α-cristobalite SiO2(101) with a single-silanol density of 4.9 nm⁻², loss peak (mostly the O-H stretch of hydrogen-bonded OH bonded to Si; the higher in wavenumber of 2 such) in the infrared difference spectrum (after less before, reacting groups only, field normal to the surface, 20 cm-1 line width) of the step Hf-O-H* + InMe3 → Hf-O-InMe2* + CH4 (earlier: HfCl4 binds at O-H and loses Cl as HCl, then H2O replaces the grafted group's Cl with OH, releasing HCl (three times)), slab model with a cell area of 1.6 nm²; r2SCAN+rVV10 (remark: not checked against measurements; the product may have lower forms); infrared intensity lost (per cell, as that of one line of the same height) 380 km/mol
monoclinic HfO2(-111) hydroxylated to 2.3 bridged and 2.3 terminal OH groups/nm², surface Hf atom (bonded to 6 O, and to C of the adsorbate; 1.6 Å below the adsorbate-free surface's top heavy atom) beside the adsorbed product of the step O-H* + AlMe3 → O-AlMe2* + CH4, adsorption density 0.76 nm⁻²; r2SCAN+rVV10 (remark: the product may have lower forms); shortest bond length Hf-O 2.02 Å; longest bond length Hf-O 2.26 Å; bond length Hf-C (to the adsorbate) 2.85 Å